First-principles data

## gas-phase reaction SnH3(hmds) → SnH2 + SiMe3(NHSiMe3), hmds: bis(trimethylsilyl)amido
CCSD(T)//PBE0-D3(BJ) results
remark: not checked against measurements
reaction enthalpy at 298 K: 82.6 kJ mol⁻¹

## PtSi (space group #62), randomly distributed substitutional Si on Pt sites, 12.0 per 100 lattice sites, or 24% of the Pt sites
DFT-PBEsol results
remark: the perfect host distorts too; the lattice partly rebuilt itself on relaxing; a cell changed shape, which a film might not allow; not fully relaxed
typical nearest-neighbour Pt–Pt separation: 2.81 Å
typical separation of Pt from its nearest Si neighbour: 2.41 Å
typical nearest-neighbour Si–Si separation: 2.41 Å

## gas-phase dissociative ionization e⁻ + SiCl2(OiPr) → SiCl(OiPr) + Cl⁺ + 2 e⁻
PBE0-D3(BJ)//ωB97X-D3(BJ) results
remark: not checked against measurements
minimum energy thermochemically required for the reaction at 0 K: 15.84 eV

## initially bare Mo(100), after adsorbing 10.1 Cl per nm², 0.79 nm² cell
r²SCAN+rVV10 results
remark: from a provisional projection; r2SCAN+rVV10's magnetism here may be an artefact
ICOHP(Cl-Mo), mean for added Cl bonded to 2 Mo: -2.95 eV
ICOBI bond index of the Cl–Mo bonds, averaged over added Cl with Mo coordination number 2: 0.44

## single substitutional Hf impurity in the surface plane of Ru(0001)
rev-vdW-DF2 results
h_Hf above the clean-surface top atomic plane: 0.32 Å
Δr(Hf) relative to the lattice site: 0.32 Å
minimum Hf–Ru interatomic distance: 2.78 Å
partial charge on Hf from Bader analysis: 1.34 e
maximum displacement of the host atoms: 0.06 Å

## first transition state in the aqueous cleavage of the Si-H bond of Si(GeH3)3-H (a cluster model of SiGe) by HF, 3 further explicit waters, etchant at 1 mol/L, associative path; at this point: Si-F forms and 2 H transfers
B3LYP-D4/C-PCM results
distance between the central Si and the leaving H: 1.488 Å
imaginary frequency (absolute value): 386 cm^-1
forming Si–F bond distance: 1.929 Å
bond angle between the attacking and departing groups: 86 deg

## amorphous HfO₂ surface with OH at an areal density of 6.7 nm⁻², surface O atom (bonded to 2 Hf; accepting an H bond from N; 1.4 Å below the adsorbate-free surface's top heavy atom) beside reacted Hf(NMe2)4 (turned into C8H25HfN4 (with H from the slab, on Hf and O)), coverage 0.84 per nm²
r²SCAN on r²SCAN+rVV10 geometries results
remark: one small patch, and a learned potential made the glass; other products may be lower
Bader charge on O in the ground state: -1.27 e
atoms-in-molecules (AIM) charge on O with the core vacancy present and its charge counted: -0.76 e

## the gas-phase dissociative ionization e⁻ + Hacac → CH3C(OH)CHCO + CH3⁺ + 2 e⁻, parent molecule: acetylacetone (enol)
CCSD(T)//ωB97X-D3(BJ) results
minimum energy thermochemically required for the reaction at 0 K: 13.58 eV

## amorphous silicon oxycarbide with 9% C and no H (modelled as Si42C10O64), reaction Si-O + H2 → Si-H + H-O of one molecule with one Si-O bond, at one 1.7 Å bond picked for a low transition state, with the attacked Si bonded to 3 O and 1 C, and the leaving O to 2 Si at an angle of 125° to the bond
rev-vdW-DF2 on r²SCAN+rVV10 geometries results
remark: barely checked against measurements; the glass is a bond-switching model; probably about 0.2 eV too low, to judge by coupled cluster on molecules
transition-state energy relative to the gas-phase molecule and pristine glass: 1.53 eV
transition-state energy above the molecule's lowest state beside the bond: 1.68 eV

## one rhodium atom on free-standing monolayer 1H-WS₂ with oxygen in place of one sulfur of the upper face
rev-vdW-DF2 on r²SCAN+rVV10 geometries results
remark: not checked against measurements
through-layer migration barrier for an atom landing on the upper face, relative to its landing site: 4.39 eV
penetration barrier from below, relative to the landing site: 4.78 eV

## 4H-SiC, F on the C site, 4H polytype, hexagonal (h) C site, charge -1, F relaxed off the site
DFT-PBEsol results
remark: from a small supercell, whose images affect the defect strongly
distance r(F–Si) to the 4th nearest Si (counting atoms neighbouring F or its site before relaxation): 2.52 Å
F–Si bond-stretching force constant (4th closest Si atom among the neighbours of F and of its original site): 1.6 eV/Å²

## amorphous Al₂O₃ surface bearing 7.2 OH per square nanometre, etch step *Al + *OH + HCl(g) → *Al-Cl + H2O(g) (HCl turning OH into H2O), 1.11 nm² cell
RPBE//r²SCAN+rVV10 results
remark: not checked against measurements; a higher saddle may lie on the way; one patch of a glass that a learned potential made; the saddle covers only a later part of the step; the surface is metastable, as it has a lower form
forward activation energy, relative to the initial state (IS): 0.35 eV
E_TS relative to the separated reactants: -0.06 eV
overall activation energy with desorption included, taken as the largest climb from any state to a later one: 0.35 eV